DFT results

orthorhombic Ba₂SrTi₃O₉ (Amm2) (-1.2% biaxial strain in the (001) plane) was studied in WC, where its computed VBM–CBM gap equals 1.99 eV.